Simulation summary

formula & space group & system & functional & remark & result \\
\hline
wurtzite GaN & P6$_3$mc & Fe interstitial (Fe$_{i}$), charge +2, spin 2, about Cs symmetry, nucleus: N with 4 Ga at 1.97 to 2.00 Å, 2.45 Å from the atom with the most spin, mean of 2 alike & r²SCAN on HSE06 geometries & - & ¹⁴N NQCC -0.57 MHz; atomic spin population (Voronoi partitioning) 0.053 electrons \\
Al & Fm$\bar{3}$m & tensile loading in the [100] direction, uniaxial stress state & r2SCAN & - & ε$_{trans}$ (⊥ load, ⊥ [010]) at ε$_{axial}$ = +15% -3.0 %; ε$_{trans}$ (⊥ load, ⊥ [010]) at ε$_{axial}$ = +17.5% -3.3 % \\
amorphous Al$_2$O$_3$ with 7.2×10¹⁴ OH/cm² & - & tetrakis(dimethylamido)molybdenum adsorbed on a full inhibitor layer of bis(dimethylamino)dimethylsilane (bound by SiMe2(NMe2)2 + H* → SiC4H12N* + C2H7N; 1.8 per nm²), less one molecule per cell,, 1.11 nm² supercell & rev-vdW-DF2//r²SCAN+rVV10 & not checked against measurements; includes a rearrangement of the surface; its electronic state is in doubt; one patch of a glass that a learned potential made; the slab has a lower form & molecular E$_{ads}$, negative for exothermic adsorption -1.07 eV \\
single Al atom on freestanding pristine monolayer PtSe$_2$ in the 1T phase & - & landing site, 48 atoms in the sheet supercell & HSE06+rVV10 on r²SCAN+rVV10 geometries & the spin state depends on the k-mesh & absolute HOMO level on the vacuum scale, atom side -4.73 eV; LUMO level, with the atom-side vacuum level as zero -4.32 eV \\
amorphous Al2O3 on bixbyite In2O3(001) & - & Al atom (bonded to 4 O at 1.75 to 1.81 Å; 2.1 Å from the defect's centre; 2.0 Å into the amorphous Al2O3 from the interface) at an O vacancy (charge +2; 1.2 Å into the amorphous Al2O3 from the interface) in a stack & PBEsol ΔSCF on HSE06 geometries & atoms' shifts narrowly missed their lab check; one small model of the interface; the frozen core made Al's shifts 12% off in test molecules; not converged with the cell's size & Al 2p core-level shift (CLS) referenced to the same atom in the defect-free cell 1.03 eV; initial-state component of the Al 2p CLS vs. the same atom in the defect-free cell 0.99 eV \\
one Ga interstitial in FSG (SiOF) with 7% F & - & energetically preferred site of each cell, arithmetic mean over cells & PBEsol on r²SCAN geometries & not checked against measurements; the glass is a bond-switching model; inside a band & (+3/+1) CTL above the VBM -0.26 eV \\
TiN(111) capped by 1 ML O in the next-layer N positions, with one in three O bearing H & - & TiCl4 adsorbed, 0.93 nm² supercell & transition-state theory on rev-vdW-DF2//r²SCAN+rVV10 & not checked against measurements & activation energy of non-dissociative desorption at 250 °C (Arrhenius) 0.69 eV; log10 k$_{des}$ (k$_{des}$ in s⁻¹) for desorption of the intact molecule at 150 °C 9.6; log10 k$_{des}$ (k$_{des}$ in s⁻¹) for desorption of the intact molecule at 250 °C 11.1; log10 k$_{des}$ (k$_{des}$ in s⁻¹) for desorption of the intact molecule at 350 °C 12.2; log10 k$_{des}$ (k$_{des}$ in s⁻¹) for desorption of the intact molecule at 450 °C 12.9 \\
wurtzite GaN with Zn on 4.17% of the cation sites and Ge on 4.17% of the cation sites & - & stress-free, one quasi-random Ga44Zn2Ge2N48 cell & r²SCAN+rVV10 & - & crystallographic density 6.140 g cm⁻³; effective polar phonon frequency perpendicular to the c axis 552 1/cm; effective polar optical phonon frequency parallel to the c axis 530 1/cm \\
gaseous TaPhF4 & - & name: tetrafluoro(phenyl)tantalum & ωB97M-V without VV10//ωB97X-D3(BJ) & not checked against measurements & static isotropic electronic polarizability α$_{iso}$ 16.7 Å^3 \\
amorphous InGaZnO4 of low density (5.53 g/cm³) & - & In atom (bonded to 5 O; 2.84 Å from the defect) at interstitial H (charge -1; as a hydroxyl; nearest metals Ga at 2.4 Å, In at 2.6 Å, In at 2.8 Å, Ga at 2.8 Å and In at 2.8 Å) & r2SCAN & such values missed their lab check, which had only other elements; a learned potential made the glass; the structure isn't a minimum in HSE06; metals trap two of the electrons, and in HSE06 such forms are almost never as stable as charge +1; includes a lasting rearrangement of the glass & ¹¹⁵In nuclear quadrupole coupling constant (C_Q) 263 MHz; η (EFG) 0.41 \\
amorphous In-Ga-O with In:Ga = 2:1 & - & In atom (with a share of the trapped electrons; neighbours O at 2.14, 2.19, 2.31 and 2.36 Å; nearest metal In at 2.84 Å; 1.7 Å from the defect) at an O vacancy (charge 0; the missing O was bonded to 2 In and 1 Ga; nearest metals In at 1.7 Å, In at 1.7 Å, Ga at 2.6 Å, Ga at 3.1 Å and Ga at 3.3 Å) & r2SCAN & a learned potential made the glass; it may ionize in a larger cell & Δn$_s$ in the atomic sphere relative to the same atom without the defect 0.15 \\
amorphous InGaZnO_x (In/Ga/Zn molar ratio 3/2/1) & - & O atom (bonded to 2 In and 1 Zn; 3.65 Å from the defect) at interstitial H (charge -1; as a hydroxyl; nearest metals In at 2.6 Å, In at 2.7 Å, In at 2.9 Å, In at 2.9 Å and Ga at 3.2 Å) & LAK on r²SCAN geometries & such values missed their lab check; a learned potential made the glass; it may ionize in a larger cell; metals trap two of the electrons, and in HSE06 such forms are almost never as stable as charge +1; the sign means little, as η is near 1 & ¹⁷O quadrupole coupling constant (C_Q) -3.70 MHz \\
elementary step Si$_3$H$_8$(ads) + F(ads) → SiH$_3$SiH$_2$SiH$_2$(ads) + HF(ads) on the Si-terminated (110) surface of Mo$_3$Si & - & - & optB88-vdW//rev-vdW-DF2 & not checked against measurements; an adsorbate has partly split & reaction energy E$_{rxn}$, non-interacting separate adsorbates 1.10 eV \\
hydrolysis of the Ge–F bond of Ge(OH)$_3$-F in water & - & neat H₂O, associative path, 3 added explicit H₂O & DLPNO-CCSD(T)/CBS//B3LYP-D4 plus ωB97M-V/SMD solvation & this method missed its lab check; in ωB97M-V/SMD it lies below a neighboring minimum, so is no barrier from that side & ΔG‡(TS2, H transfer) measured from the separated reactants at 25 °C 28.6 kJ/mol \\
zinc-blende GaAs & F-43m & W on Ga's site & G0W0 from r²SCAN + r²SCAN relaxation energies & spin-orbit coupling matters here, and is left out; less sure for a partly filled d or f shell; not converged with the cell's size; not checked against measurements & (0/-1) CTL above the VBM 1.35 eV \\
fluorinated bixbyite In$_2$O$_3$(111) with a bridging fluorine density of 3.4 × 10¹⁴ cm⁻² & - & - & HSE06 ΔSCF on r²SCAN+rVV10 geometries & its lab check passed, but had no case like this & bulk-like O 1s binding energy at about 4 Å depth (vacuum-level reference, calibrated using one measured line) 535.37 eV \\
gas-phase reaction Ni(EtCp)2 + HF → Ni(EtCp)F + EtCpH & - & - & PBE0-D3(BJ) & not checked against measurements & reaction enthalpy at 298 K 58.7 kJ/mol; entropy change of the reaction at 298 K and 1 bar 58 J/(mol K) \\
the gas-phase ion-pair formation e⁻ + Zn(SMe) → Zn⁺ + SMe⁻ + e⁻ & - & - & r²SCAN-D4//ωB97X-D3(BJ) & not checked against measurements & thermodynamic threshold energy at 0 K 8.83 eV \\
HexSH adsorbed on bare Cu2O(111) & - & not dissociated, surface concentration 0.81E14 cm-2 & rev-vdW-DF2//r²SCAN+rVV10 & not checked against measurements & E$_{ads}$ (negative for stable adsorption) -1.79 eV \\
ZnO (P63mc) with Al on 1.39% of the Zn sites (5.9×10²⁰ cm⁻³) & - & periodic array of neutral dopants, at the undoped r2SCAN lattice, no spin-orbit coupling & r2SCAN & not checked against measurements & doping-induced shift of the lowest VBM-derived level -0.279 eV; SW of the lowest VBM sublevel 11 %; ΔE on doping of the 2nd-lowest split VBM level 0.007 eV; spectral weight (SW) of the second lowest of the levels split from the top of the valence band 84 % \\
layer of adsorbed N(CH$_3$)$_2$ on N-terminated ε-TaN(10$\bar{1}$1) & - & surface cell area 1.12 nm² & r²SCAN+rVV10//rev-vdW-DF2 & not checked against measurements & E$_f$/adsorbate (mean) at 0.9 per nm², gas references CH$_4$, NH$_3$ and H$_2$ 0.14 eV; E$_f$/adsorbate (mean) at 1.8 per nm², gas references CH$_4$, NH$_3$ and H$_2$ 0.13 eV; E$_f$/adsorbate (mean) at 2.7 per nm², gas references CH$_4$, NH$_3$ and H$_2$ 0.15 eV; E$_f$/adsorbate (mean) at 3.6 per nm², gas references CH$_4$, NH$_3$ and H$_2$ 0.15 eV; E$_f$/adsorbate (mean) at 4.5 per nm², gas references CH$_4$, NH$_3$ and H$_2$ 0.36 eV; E$_f$/adsorbate (mean) at 5.4 per nm², gas references CH$_4$, NH$_3$ and H$_2$ 0.70 eV \\
isolated neutral O–Co atom pair & - & lowest-energy state found, with respect to the isolated atoms & scalar-relativistic r²SCAN & not checked against measurements & potential energy of interaction with the atoms 0.4 Å apart 865.8 eV; potential energy of interaction with the atoms 0.45 Å apart 601.6 eV; potential energy of interaction with the atoms 0.5 Å apart 419.9 eV; potential energy of interaction with the atoms 0.6 Å apart 213.0 eV \\
nitrogen incorporated in place of oxygen in an amorphous In-Zn-O network (In-to-Zn ratio of 5 to 1) & - & fourfold O site in the pristine host, with Zn at 2.07 Å and In at 2.16, 2.19 and 2.33 Å & HISS & a learned potential made the glass; not checked against measurements, and a related check on crystals missed; one site in one model & reaction energy for filling the oxygen vacancy with ½N$_2$ (charge state 0 → -1, Fermi level at the CBM, negative if favorable) -0.47 eV; reaction energy for filling the oxygen vacancy with ½N$_2$ (charge state +2 → -1, Fermi level at the CBM, negative if favorable) 0.91 eV \\
Ta(NMe2)5 adsorbed on bare AlN(10-10) & - & coverage 0.59 per nm², reacted: split into TaC8H24N4 (on Al and N) and C2H6N (on Al), 1 Ta-N bond opened & rev-vdW-DF2//r²SCAN+rVV10 & not checked against measurements; other products may be lower & reactive chemisorption energy, gas-phase reference (negative = exothermic) -4.64 eV \\
MoAl4 & Cm & r2SCAN structure, axes c < a < b & LAK & - & ⟨v$_F$⟩ 3.16 ×10⁵ m/s \\
zeta-Nb$_2$O$_5$ & - & Na interstitial (Na$_{i}$) & r²SCAN with HSE06 band edges & a lower state may be missing; a further charge may be stable & most positive thermodynamically stable charge state 1 e; q$_{min}$ (lowest stable charge state) 0.00 e \\
rutile (TiO$_2$) & - & Ti-site Fe (Fe$_{Ti}$), charge +2, spin 2, about Cs symmetry, nucleus: Fe with 6 O at 1.76 to 1.91 Å, part of the defect and with the most spin & HSE06 & transition-metal guests' couplings missed their lab check; the orbital term is left out, and may be large & ⁵⁷Fe hyperfine coupling constant A$_1$ (principal values A$_1$, A$_2$, A$_3$ in order of increasing magnitude) -10.5 MHz; ⁵⁷Fe principal HFCC (middle of the three by magnitude) -12.1 MHz; ⁵⁷Fe HFC tensor eigenvalue of greatest magnitude -13.9 MHz; core-electron contribution to the iron-57 contact hyperfine constant -21.4 MHz \\
RuI(CO)$_2$ + I⁺ + 2e⁻ channel in the electron ionization of gas-phase RuI$_2$(CO)$_2$ & - & - & B2GP-PLYP-D3(BJ)//ωB97X-D3(BJ) & not checked against measurements; includes a large, rough spin-orbit shift & thermodynamic threshold energy at 0 K 12.53 eV \\
aqueous conversion of [Co(C4H5O6)(H2O)4]⁺ (octahedral, quartet, ligand bound by 1 alcohol OH and 1 carboxyl O, protonated at alcohol O, carboxyl O and coordinated alcohol O) to [Co(C4H5O6)(H2O)3]⁺ (octahedral, quartet, ligand bound by 2 alcohol OH and 1 carboxyl O, protonated at carboxyl O and coordinated alcohol O ×2) & - & balanced by liquid water; ligand, in any protonation state: L-tartrate & LC-ωPBE-D3(BJ)/SMD//B3LYP-D4 with no outer waters & not checked against measurements & Gibbs energy change under standard-state conditions at 25 °C 4.4 kJ/mol \\
bare Mo(110) & - & surface Mo atom (bonded to H and 10 Mo, and to C of the adsorbate; level with the adsorbate-free surface's top heavy atom; one of 2 alike) beside intact adsorbed MgCp2, coverage 0.89 per nm² & PBEsol ΔSCF on r²SCAN+rVV10 geometries & its lab check passed, but had no case like this; partly dissociated, with a bond stretched by over 18% & Mo 3d5/2 core-electron binding energy (CEBE) from E$_F$ on a scale anchored to one measured line 227.64 eV; Mo 3d5/2 BE shift from the substrate signal -0.26 eV \\
CuLa$_2$Ge$_6$ & Amm2 & structure optimized with r2SCAN, axes chosen so that c > a > b & r2SCAN & - & ⟨v$_F$⟩ 6.97 ×10⁵ m/s \\
clean Ir(111) surface & - & N atom (bonded to 3 C, and to Ir of the surface) of intact adsorbed NMe3, adsorbate coverage of 0.98 per nm² & RPBE ΔSCF on r²SCAN+rVV10 geometries & its lab check passed, but had no case like this & N 1s core-electron binding energy (CEBE) from E$_F$ on a scale anchored to one measured line 400.07 eV \\